V9Te8 (Pm) by r2SCAN → density 6.23 g/cm3, E_compound − E_competing phases 73 meV atom⁻¹, cohesive energy E_c 4.07 eV/atom, N(E_F) 0.21 per eV per atom
monoclinic Mg4TiO5 (C2/m, No. 12) by r²SCAN+U → density 3.86 g/cm3
rhombohedral NaHoGe2Te4 (R-3m, No. 166) by r²SCAN+rVV10 → density 5.99 g/cm3, E_compound − E_competing phases 70 meV atom⁻¹
triclinic Mg2MnFe2H10 (P1, No. 1) by r2SCAN → density 3.52 g/cm3, E_compound − E_competing phases 27 meV atom⁻¹, cohesive energy E_c 2.82 eV/atom
cubic Mg16Pt9 (F-43m, No. 216) by r2SCAN → density 8.12 g/cm3, E_compound − E_competing phases 56 meV atom⁻¹, cohesive energy E_c 3.86 eV/atom, N(E_F) 0.30 per eV per atom
Al2Mo3N6 (P63/mcm) by r2SCAN → density 6.66 g/cm3, E_compound − E_competing phases -21 meV atom⁻¹, cohesive energy E_c 5.77 eV/atom
YSc2Mg12Si (P21/m) by r2SCAN → density 2.23 g/cm3, E_compound − E_competing phases 73 meV atom⁻¹, cohesive energy E_c 2.43 eV/atom, N(E_F) 0.51 per eV per atom
PdHg2 (Cmmm) by r²SCAN+rVV10 → density 14.47 g/cm3, cohesive energy E_c 2.11 eV/atom, N(E_F) 0.35 per eV per atom
monoclinic scandium vanadate (C2/m, No. 12) by r²SCAN+rVV10 → density 3.37 g/cm3, E_compound − E_competing phases 34 meV atom⁻¹, cohesive energy E_c 6.56 eV/atom [experimental value: ScVO4 (I41/amd): density = 3600 kg/m³]
monoclinic HgBe7Te8 (C2, No. 5) by r2SCAN → density 5.56 g/cm3, E_compound − E_competing phases 22 meV atom⁻¹, cohesive energy E_c 3.24 eV/atom
tetragonal YZrSiAsS2 (P4/nmm, No. 129) by r2SCAN → density 5.10 g/cm3, E_compound − E_competing phases 56 meV atom⁻¹, cohesive energy E_c 5.41 eV/atom, N(E_F) 0.12 per eV per atom
tetragonal Rb2BaTi2O6 (I4/mmm, No. 139) by r2SCAN → density 4.71 g/cm3, E_compound − E_competing phases 101 meV atom⁻¹, cohesive energy E_c 5.60 eV/atom
monoclinic CuZn3Zr4N8 (Cm, No. 8) by r2SCAN → density 6.23 g/cm3, E_compound − E_competing phases 102 meV atom⁻¹, cohesive energy E_c 5.34 eV/atom
triclinic Zn15Sn16GeAs8P24 (P1, No. 1) by r²SCANh → density 4.78 g/cm3, E_compound − E_competing phases 34 meV atom⁻¹
monoclinic BTe (C2/m, No. 12) by r2SCAN → density 5.13 g/cm3, E_compound − E_competing phases 101 meV atom⁻¹, cohesive energy E_c 4.13 eV/atom
monoclinic Mg20Zr9WO40 (C2/m, No. 12) by r2SCAN → density 3.95 g/cm3, cohesive energy E_c 6.08 eV/atom